Compound	Symmetry	System	Theory	Defect formation energy [eV]
Hf₄Ti₂CN₅	P3m1	V_N× center (site 1 of 5), 48-atom cell, from the pure elements	PBEsol	2.88
Y3PtAl3Ge2	P-62m	neutral O interstitial, 27-atom cell, from the pure elements	r2SCAN	-3.22